Task: estimate the rev-vdW-DF2 with spin-orbit coupling result for a two-layer slab of CdI₂-type ZnI₂ stacked parallel as AbC BcA (stacking notation starts at the bottom, capitals mark anions) (remark: not checked against measurements).
Answer: absolute Γ-point VBM position (referenced to the vacuum above) -5.870 eV, layer-resolved VBM weight (layer 1, numbered bottom to top) 50 %, layer-resolved VBM weight (layer 2, numbered bottom to top) 50 %, conduction band minimum at M relative to the top vacuum level -4.449 eV, layer 1 contribution to the CBM (layers counted from the bottom) 50 % and layer 2 contribution to the CBM (layers counted from the bottom) 50 %

Q: What does r2SCAN+rVV10 give for the band of the Mo-Cl stretch of Cl bonded to Mo (one mode per cell) at the reacting site after the step MoO2Cl2 → MoO2Cl* + Cl* on pristine Ir(111) (1.0 nm² surface cell) (remark: such values missed their lab check in r2SCAN+rVV10; the product may have lower forms)?
A: The wave number (harmonic) is 422 cm^-1.

Q: What does HSE06 on r2SCAN geometries give for a Zn atom (bonded to 4 O; 3.73 Å from the defect) at an O vacancy holding one H (charge -1; as H on metal; the missing O was bonded to 1 In and 3 Zn; nearest metals Zn at 1.8 Å, Zn at 2.0 Å, Zn at 2.2 Å, In at 2.7 Å and Zn at 3.0 Å) in amorphous indium-zinc oxide (1:5 In:Zn) (remark: such values missed their lab check; a learned potential made the glass; it may ionize in a larger cell; metals trap two of the electrons, and in HSE06 such forms are almost never as stable as charge +1; includes a lasting rearrangement of the glass)?
A: The ⁶⁷Zn quadrupole coupling C_Q (eQV_zz/h) is -25.2 MHz.

Q: What does LC-ωPBE-D3(BJ)/SMD//B3LYP-D4 give for Si-N bond breaking by acid hydrolysis (H₃O⁺, aqueous) in the SiF₃-NHBH₂ cluster model of SiBN (extra explicit waters: 3, etchant: 1 M, mechanism: associative) (remark: this method missed its lab check; the change with temperature is unreliable; probably too high, as the hydronium must stay beside the bond; ωB97M-V's Si-N barriers are far below those from measured etch rates)?
A: The per-bond log10 TST rate (rate in s⁻¹) for 1 M etchant at T = 80 °C is -2.4 and the per-bond log10 TST rate (rate in s⁻¹) for 1 M etchant at T = 160 °C is -1.3.

Q: What does HISS give for a vacancy of Sn in rutile SnO2 (space group P42/mnm) (net spin 2 μB at charge -2 and 1 μB at charge -3) (remark: one charge is never the lowest (negative U); such values missed their lab check)?
A: The vertical electron photoionization energy of the defect in charge state -3 is 2.54 eV and the vertical emission energy for radiative capture of a hole by the defect in charge state -3 is 1.51 eV.

Q: What does optB88-vdW//rev-vdW-DF2 give for SiH₂I₂ adsorbed on Ni-terminated δ-Ni₂Si(100) (axes b < a < c) precovered with 2.9 CH₂CHCH₂ per nm² (supercell area of 1.05 nm²) (remark: the same calculation in rev-vdW-DF2 missed its lab check on clean surfaces; the layer rearranges into a higher form than its reference, and a lower one may exist; it may split as it lands)?
A: The adsorption energy E_ads (negative = bound) is -1.38 eV.

Q: What does HSE06 give for a substitutional K impurity at the Al site in AlN (total magnetic moment 1 μB for q = -1 and 0 μB for q = -2) (remark: the carrier changes its orbital on the way; such barriers missed their lab check, and real ones can be far lower)?
A: The classical electron capture barrier at charge -1 from the configuration coordinate diagram is 1.73 eV, the Marcus barrier height for electron trapping at the defect with charge -1 is 2.05 eV and the non-radiative hole-capture barrier by Marcus theory, starting from charge state -2 is 0.55 eV.

Q: What does LAK on r2SCAN geometries give for a Zn atom (neighbours O at 1.89, 2.00 and 2.02 Å; H at 1.65 Å; nearest metal Zn at 2.90 Å; 1.65 Å from the defect) at an O vacancy holding one H (charge +1; as H on metal; the missing O was bonded to 1 In, 1 Ga and 2 Zn; nearest metals Zn at 1.9 Å, Zn at 2.0 Å, Ga at 2.4 Å, In at 2.4 Å and Zn at 2.9 Å) in amorphous multicomponent oxide with In, Ga and Zn cations in a mole ratio of 1:3:6 (remark: such values missed their lab check; a learned potential made the glass)?
A: The ⁶⁷Zn quadrupole coupling C_Q (eQV_zz/h) is 18.1 MHz and the ηQ is 0.74.

Task: estimate the optB88-vdW//rev-vdW-DF2 result for the reaction AlI3* → AlI2* + I* on Al-terminated NiAl(100) (remark: the same calculation in rev-vdW-DF2 missed its lab check; it probably has a faster way to split).
Answer: reaction barrier measured from the adsorbed reactant 0.14 eV and transition-state energy referenced to the vapor-phase reactant -3.04 eV

Task: estimate the HSE06 ΔSCF on r2SCAN+rVV10 geometries result for an O atom (in C12H10Co2O6; bonded to C; one of 4 alike) of reacted dicobalt hexacarbonyl tert-butylacetylene (rearranged) on bare, unpassivated (1̄11) surface of the monoclinic polymorph of ZrO₂ (coverage 0.75 × 10¹⁴ cm⁻²) (remark: not checked against measurements; other products may be lower; less sure, as electrons probably drifted into a level that the hole pulls down).
Answer: core-level O 1s binding-energy shift (relative to O bonded to C in gaseous CCTBA) -0.39 eV

Task: estimate the rev-vdW-DF2 result for the NH₃* + I* → NH₂* + HI* step on the (110) surface of W (remark: this method missed its lab check; a lower path, on which other bonds change too, may exist).
Answer: activation barrier from reactants adsorbed at infinite separation 2.13 eV

Task: estimate the r2SCAN result for Mo segregated at the Σ3 (112)[11̄0] symmetric tilt grain boundary in fcc Cu (area per solute atom of 0.63 nm²) (remark: only its sign was checked against measurements).
Answer: solute-induced change in the work of separation per solute atom in the Rice-Wang model, lowest-energy site on either fracture surface (negative = embrittling) 0.14 eV and ΔW_sep per unit area with the solute on its preferred fracture surface, at the most stable site 0.04 J/m²

Task: estimate the r2SCAN+rVV10 result for the band of the symmetric Si-Cl stretch of Cl bonded to Si (mixed with the motion of the slab's own bonds; skeletal bend at Al bonded to six O; one mode per cell) at the reacting site after the step O-H* + Si(nPr)Cl3 → O-Si(nPr)Cl2* + HCl on hydroxylated α-Al2O3(0001), with 15.3 bridging OH per nm² (1.4 nm² cell) (remark: the product may have lower forms; less sure, as it couples to atoms that were held).
Answer: proportion of the band due to the named motion 44 %

Q: What does PBEsol ΔSCF on r2SCAN+rVV10 geometries give for a C atom (bonded to 3 F and C; C-F 1.33 to 1.37 Å, C-C 1.53 Å) of intact adsorbed hexafluoroacetylacetone (enol) on bare MgO(100) (coverage 0.71 per nm²) (remark: not checked against measurements; at best metastable, as a reacted form is lower; a bond of the surface opens; less sure, as electrons probably drifted into a level that the hole pulls down)?
A: The C 1s core-electron binding energy shift (ΔCEBE) relative to isolated Hhfac (C attached to 3 F and C, bonds to non-H atoms of 1.34, 1.34, 1.34 and 1.52 Å) is -2.54 eV.

Task: estimate the RPBE result for an isolated Ag adatom at the A step of stepped Ni(111) (square microfacet) (remark: the same calculation in r2SCAN+rVV10 missed its lab check on barriers).
Answer: terrace hopping barrier, upper terrace 0.041 eV, hopping activation energy along the base of the step 0.167 eV, hopping barrier for interlayer transport down the step, measured from the upper-edge site 0.327 eV, Ehrlich–Schwoebel barrier for hopping (step-descent saddle energy minus terrace saddle energy) 0.271 eV, step-descent barrier by exchange, from the upper step edge 0.767 eV and ES barrier for descent by exchange, E_saddle(step) − E_saddle(terrace) 0.710 eV

Q: What does transition-state theory on RPBE with r2SCAN+rVV10's prefactor give for a single Ta adatom at an A step (with a square microfacet) of Re(0001) (remark: the same calculation in r2SCAN+rVV10 missed its lab check on barriers)?
A: The jump rate per path over the step edge to the lower terrace at 25 °C is 6.1e-06 s⁻¹, the jump rate per path over the step edge to the lower terrace at 100 °C is 0.021 s⁻¹, the jump rate per path over the step edge to the lower terrace at 250 °C is 220 s⁻¹ and the jump rate per path over the step edge to the lower terrace at 400 °C is 37000 s⁻¹.